Simulation summary

According to DFT (PBEsol), MoLaP3 [Ama2, no. 40] has a ΔHf of -0.41 eV per atom.
According to DFT (PBE), CrZrHfN3 [I4mm, no. 107] (remark: doubtful: differences from other cells or methods may come from unequal k-meshes, smearings or other settings) has a maximum spin magnetic moment on a single atom of 2.386 μB.